First-principles data

At the DFT (PBEsol) level, the La<sub>2</sub>Au<sub>2</sub>SnAs(11-20) surface (No. 187) (9.4 Å thick film) (remark: doubtful: it includes the strain energy of another functional's geometry) shows a surface energy per unit area of 1.07 J/m^2.
At the r2SCAN+D3(BJ) level, a neutral Cu interstitial in GaGeTe (R-3m) (24-atom cell, from the pure elements) shows an energy of formation of 1.71 eV.
According to HSE06@PBE, a sheet of W4Se7S (R3m) (2 layers) (remark: doubtful) has an electron affinity of 3.21 eV.
At the DFT (PBE) level, Fe2Sc3InS8 (R-3m) shows a calculated density of 3.501 g/cm3, an average nearest-neighbor distance of 2.413 Å, a unit-cell edge length a of 7.442 Å, a unit-cell parameter c of 18.33 Å, an avg. distance from In to its 6 NNs of 2.649 Å and an avg. distance from Sc to its 6 NNs of 2.591 Å.
According to r2SCAN meta-GGA, the Co<sub>2</sub>Al<sub>3</sub>(100) surface (No. 12) (14.8 Å thick film) (remark: doubtful: the cells may differ in a second way, such as a distortion that only some of them made, so their differences needn't come from the stated change) has a density of states within about 0.2 eV of the Fermi energy of 0.505 states/eV per atom.
At the DFT (PBE) level, MgZn<sub>3</sub>O<sub>4</sub> (No. 221) shows a unit-cell edge length a of 4.311 Å.
At the r2SCAN meta-GGA level, a film, in (10-11) orientation, of LiNbO<sub>3</sub> (t ≈ 9 Å, outermost O atoms replaced with Se) shows an electron affinity of 4.50 eV.
According to MACE-MPA-0+D3(BJ) (machine-learned potential), a neutral Bi-on-Sb antisite in BiSbTe3 (C2/m) (30-atom cell, from the pure elements) has an energy of formation of -0.25 eV.
According to DFT (PBEsol), Co replacing Cu (Co<sub>Cu</sub>) in sulvanite-type Cu<sub>3</sub>VSe<sub>4</sub> (1 out of 12) has a unit-cell edge length a of 5.507 Å, an average of the 4 shortest interatomic distances from the doping site of 2.313 Å and a per-atom volume change ΔV/V<sub>0</sub> of -0.622 %.
According to PET-OMAD-S (machine-learned potential), SnGe<sub>2</sub>Se<sub>2</sub>Te (No. 156) has a lowest zone-center optical phonon frequency (negative if imaginary) of 52.93 cm^-1.
At the DFT (PBE) level, Cl replacing O (Cl<sub>O</sub>) (site 1 of 8) in MgZnO<sub>2</sub> (No. 156) (1 out of 24) shows a unit-cell edge length a of 3.332 Å, a unit-cell parameter c of 21.18 Å, an average of the 4 shortest interatomic distances from the doping site of 2.457 Å and a per-atom volume change ΔV/V<sub>0</sub> of 3.623 %.
According to SCC-DFTB (tight binding), a neutral monovacancy (V<sub>Ag</sub>) in 3C-Ag (supercell size: 27 atoms, reference: pure elements) has an energy of formation of 1.18 eV. As measured, Ag (fcc, Fm-3m) has a vacancy formation energy of 1.08 eV.